With ωB97M-V/SMD//B3LYP-D4 with no outer waters, we obtain for the aqueous [Bi(HSO₄)(H₂O)₇]²⁺ ion (dodecahedral, singlet, ligand bound by 1 sulfuryl O, protonated at sulfuryl O; ligand, in any protonation state: sulfate) an IAO-derived charge on the bismuth atom of 1.85 e, an intrinsic atomic orbital charge on the hydrogen sulfate ligand of -0.84 e, a mean q_IAO per H₂O ligand of 0.14 e and a q_IAO(most positive H) of 0.440 e.